First-principles data

a-Si:H (10% H, H12Si108 cell), reaction Si-H + CH3OH → Si-OCH3 + H2 of one molecule with one Si-H bond, at one 1.5 Å bond picked as typical, with the attacked Si bonded to H at 1.50, Si at 2.33, Si at 2.35 and Si at 2.48 Å, and the leaving H to 1 Si, at the transition state / r2SCAN+rVV10 (remark: a learned potential made the glass; other bonds change too; the highest of 2 saddles) / wavenumber of the imaginary mode with the remaining glass immobilised 333 cm-1 / Si–H distance (attacked atom to leaving atom) 2.09 angstrom / separation between the Si under attack and the incoming molecule's O 1.94 angstrom / O–H distance (O from the molecule, H the transferred atom) 0.99 angstrom / d(H_leaving–H_transferred) 2.50 angstrom
amorphous Si40O70 (SiOₓ, x = 1.75), reaction Si-O + H2 → Si-H + H-O of one molecule with one Si-O bond, at one typical 1.61 Å bond of the attacked SiO4 unit, leaving O shared by 2 Si with a bond angle of 123°, transition-state values / r2SCAN+rVV10 (remark: the glass is a bond-switching model; the highest of 2 saddles) / wavenumber of the imaginary mode with the remaining glass immobilised 917 cm-1 / Si–O distance (attacked atom to leaving atom) 1.77 angstrom / Si–H distance (attacked atom to the molecule's attacking atom) 1.66 angstrom / d(H_attacking–H_transferred) 1.26 angstrom / d(O_leaving–H_transferred) 1.08 angstrom